Calculations on Ag4Sb (space group #12) with r2SCAN meta-GGA yield an average of the 12 shortest interatomic distances from the Sb site of 3.010 Å.
With TASK, we obtain for Ge2SiN4 (space group #122) (+1% uniaxial strain along [001]) a calculated VBM–CBM gap of 4.00 eV.
Calculations on Na2Ge4O9 (space group #29) with WC yield a calculated VBM–CBM gap of 2.57 eV.
With r2SCAN meta-GGA, we obtain for GeSiC2 (space group R3m) a N(E) within ~0.2 eV of EF of 0.161 states/eV per atom.
With r2SCAN meta-GGA, we obtain for Sr2CaGa2P4 (space group #1) (+1.5% uniaxial strain along [100]) a cell length a of 6.691 Å, a cell length b of 8.178 Å, a lattice parameter c of 8.226 Å, a crystal density of 3.640 g/cc, a nearest-neighbor distance averaged over all atoms of 2.579 Å and a d_min(Ga–first shell) of 2.368 Å.
With HSE06+BSE, we obtain for β-KrF2 (space group P42/mnm) an Eb^exc of the direct-exciton ground state of 4.977 eV and an excitation energy of the lowest-lying bright excitonic state of 4.656 eV.
Calculations on Ti2Co4InAl (space group #123) with OFR2 yield a N(E) within ~0.2 eV of EF of 0.374 states/eV per atom, a spin polarization ratio near the Fermi energy of 92.94 % and a largest local spin magnetic moment μ_spin of 0.736 μB.
Calculations on ordered NbSe0.75S1.25 (space group #8) (Cm order with 58% unlike pairs) with HSE06+D3(BJ) yield a calculated VBM–CBM gap of 0.00 eV.
With MACE-MPA-0 (machine-learned potential), we obtain for BaLaZnNbO6 (space group #1) a bulk elastic modulus of 118 GPa.
Calculations on YbPd2Pt (space group #123) (+0.8% biaxial strain in the (001) plane) with r2SCAN meta-GGA (remark: doubtful) yield a lattice parameter c of 3.979 Å, a nearest-neighbor distance averaged over all atoms of 2.869 Å and a d_min(Yb–first shell) of 2.869 Å.
With MACE-MPA-0 (machine-learned potential), we obtain for ordered Ba0.5Sr0.5Cd (space group #160) (on the lattice of BaSrZn2) a stiffness matrix element C44 of 8.37 GPa, a Poisson's ratio from the Hill-averaged bulk and shear moduli of 0.372, a longitudinal wave speed cL in a polycrystal of 2.676 km/s, a transverse acoustic velocity vT in polycrystalline form of 1.208 km/s and a θD^el of 121.2 K.
Calculations on LaYTa2O8 (space group #5) (+1% biaxial strain in the (001) plane) with r2SCAN meta-GGA (remark: doubtful) yield an effective mass of electrons of 1.49 mₑ.
Calculations on γ-molybdenum monocarbide (space group #187) with DFT (PBEsol) yield a stiffness matrix element C13 of 179.2 GPa, a stiffness matrix element C33 of 894.0 GPa, a stiffness matrix element C44 of 273.8 GPa, a Poisson's ratio from the Hill-averaged bulk and shear moduli of 0.222, a longitudinal wave speed cL in a polycrystal of 8.990 km/s and a transverse acoustic velocity vT in polycrystalline form of 5.375 km/s. Experiment gives MoC (phase not stated) a Poisson's ratio of 0.2038 (298 K, sample density 7.60 g/cm3, not fully dense).
With DFT (PBEsol), we obtain for palladium sulfide (space group #194) (remark: doubtful) a mean magnitude of the group velocity on the Fermi surface of 3.551 10⁵ m/s.
Calculations on MgHg5Se6 (space group R32) with r²SCAN+D3(BJ) (remark: doubtful: it includes the strain energy of another functional's geometry) yield a ΔEf of -0.34 eV atom⁻¹.
With DFT-LDA, we obtain for La2SiBr2 (space group R-3m) (remark: doubtful) a reciprocal of the direction-averaged inverse hole effective mass of 0.879 mₑ.